Computed values

With PBEsol, we obtain for SnPbSi4C3Ge3 (Cm) (remark: doubtful: the cell and its end members may not have kept one structure) a mixing energy relative to Sn2Si4C3Ge3 and Pb2Si4C3Ge3 in the Cm structure of 45.11 meV atom⁻¹.